{"formula": "gas-phase dissociation HNEtMe → NEtMe + H", "case": "parent molecule: ethylmethylamine", "xc": "r2SCAN-D4//ωB97X-D3(BJ)", "remark": "not checked against measurements", "dissociation energy at 0 K [eV]": 3.69}
{"formula": "bare Mo(110)", "case": "ordered monolayer of the carboxylic acid C13H10O2 (R-COOH → RCOO* + ½ H2, R = biphenyl-4-yl)", "xc": "r2SCAN+rVV10 on rev-vdW-DF2 geometries", "remark": "this kind of calculation missed its lab check; at one density or more, a carboxylate has bent over, and binds through its carbon too", "surface coverage that minimizes the energy per molecule (out of 3.58, 4.09 and 4.77) [molecules/nm²]": 3.58}
{"formula": "gas-phase reaction GeCl3(OSiH3) → GeCl3 + OSiH3", "xc": "r2SCAN-D4//PBE0-D3(BJ)", "remark": "not checked against measurements", "bond dissociation enthalpy (BDE) at 298 K [kJ mol⁻¹]": 392.6}
{"formula": "amorphous-phase Ga2O3", "case": "O atom (bonded to 3 Ga at 1.83 to 2.05 Å), melt-quench model no. 1, without defects", "xc": "r2SCAN with semicore states", "remark": "such values missed their lab check; a learned potential made the glass", "¹⁷O quadrupole coupling C_Q (eQV_zz/h) [MHz]": -5.20}
{"formula": "rutile SnO2", "sg": "P42/mnm", "case": "F on O's site next to a vacancy of Sn, charge -2, spin 1/2, about C1 symmetry, nucleus: Sn with 6 O at 1.97 to 2.10 Å, 5.05 Å from the atom with the most spin", "xc": "PBEsol on HSE06 geometries", "spin-up minus spin-down electron count in the atom's Voronoi cell [electrons]": -0.001}
{"formula": "RuSi(210) surface", "sg": "Pm-3m, no. 221", "case": "outer planes as cut: Si/Ru/Si/Ru at depths of 0.0/0.7/1.3/2.0 Å", "xc": "RPBE//rev-vdW-DF2", "remark": "not checked against measurements", "specific surface energy (at mid-range chemical potentials) [J/m2]": 1.93}
{"formula": "NH3 adsorbed on α-cristobalite SiO2(101) with 4.9 F per nm²", "case": "coverage 0.61 per nm², intact", "xc": "r2SCAN+rVV10", "surface preparation energy (distortion to the adsorption geometry) [eV]": 0.04, "ΔE_def of the adsorbate [eV]": 0.00, "adsorbate-surface interaction energy E_int at the adsorbed geometry [eV]": -0.38, "non-local van der Waals contribution to the adsorption energy [eV]": -0.10, "change in zero-point vibrational energy on adsorption [eV]": 0.05, "highest normal-mode wavenumber of the adsorbate in the harmonic approximation [cm⁻¹]": 3574}
{"formula": "wurtzite GaN", "case": "vacancy–Mn defect pair (VGa–MnGa), net magnetization 1 μB (q = +2), 2 μB (q = +1)", "xc": "HSE06", "remark": "the spin is unsure; may be a broken-symmetry spin state; such energies were too low in their lab check", "vertical emission energy for radiative capture of an electron by the defect in charge state +2 [eV]": 2.05, "vertical photoionisation energy for hole release from charge state +2 [eV]": 1.16}
{"formula": "wurtzite InN", "case": "In-site Zr (ZrIn)", "xc": "r2SCAN", "Bader charge of the Zr atom in charge state +1 [e]": 2.32}
{"formula": "gaseous SiBrI", "case": "name: bromoiodosilylene", "xc": "binary-encounter-Bethe (BEB) theory on Hartree-Fock orbitals with an ωB97M-V threshold", "remark": "not checked against measurements", "total EI cross section (10 eV) [Å²]": 0.177, "total EI cross section (12 eV) [Å²]": 1.20, "total EI cross section (15 eV) [Å²]": 3.57, "total EI cross section (20 eV) [Å²]": 6.90, "total EI cross section (30 eV) [Å²]": 10.6, "total EI cross section (50 eV) [Å²]": 12.6}
{"formula": "non-crystalline Ga-Zn oxide of metal composition Ga:Zn = 1:1", "case": "Ga atom (neighbours O at 1.82, 1.91 and 1.99 Å; nearest metal Zn at 2.81 Å; 2.94 Å from the defect) with the most spin in its sphere at an O vacancy holding one H (charge 0; as H on metal; the missing O was bonded to 2 Ga and 1 Zn; nearest metals Ga at 1.8 Å, Zn at 2.0 Å, Ga at 2.9 Å, Zn at 3.0 Å and Zn at 3.1 Å)", "xc": "LAK on r2SCAN geometries", "remark": "a learned potential made the glass; this form is never the stable one in HSE06", "site-projected s spin magnetisation (PAW sphere) [electrons]": 0.121, "p component of the local spin magnetization in the PAW sphere [electrons]": 0.107, "l = 2 spin population in the atom's PAW augmentation sphere [electrons]": 0.006}
{"formula": "PH3 adsorbed on Al-terminated RuAl(100)", "xc": "detailed balance with unit sticking on r2SCAN+rVV10//rev-vdW-DF2", "remark": "the same calculation in rev-vdW-DF2 missed its lab check on binding energies", "log10(k_des/s⁻¹) at 200 °C": 8.3, "log10(k_des/s⁻¹) at 300 °C": 9.8, "log10(k_des/s⁻¹) at 400 °C": 10.8}
{"formula": "amorphous Al2O3 surface with an OH density of 7.2 nm⁻²", "case": "bis(ethylcyclopentadienyl)ruthenium adsorbed on a full inhibitor layer of acetic acid (bound by AcOH + OH* → C2H3O2* + H2O; 5.4 per nm²), surface cell area 1.11 nm²", "xc": "ωB97M-V//r2SCAN+rVV10", "remark": "not checked against measurements; crowded by its periodic images; one patch of a glass that a learned potential made; the reference layer relaxed to a lower form; the slab has a lower form", "E_ads of the molecule (negative = bound) [eV]": -0.92}
{"formula": "c-[C(O)CCHCHCHCHCHCH]* + O* → c-[C(O)CCCHCHCHCHCH]* + OH* on Cu(111)", "xc": "rev-vdW-DF2", "C–H distance in the transition state, breaking bond [Å]": 1.47, "H-O bond length in the transition state (forming bond) [Å]": 1.15, "imaginary frequency of the transition state (magnitude, rigid slab) [cm⁻¹]": 1184, "Q_ads^TS (Bader, net) [e]": -1.57, "change in forward activation energy on including zero-point energy [eV]": -0.20}
{"formula": "gas-phase reaction e + CBr2I → CBr2 + I⁺ + 2e", "xc": "B2GP-PLYP-D3(BJ)//ωB97X-D3(BJ)", "remark": "not checked against measurements", "thermochemical threshold at 0 K [eV]": 12.08}
{"formula": "gaseous Cu((CH3)3CNH)", "xc": "ωB97X-D3(BJ)", "molecular dipole moment [D]": 3.08}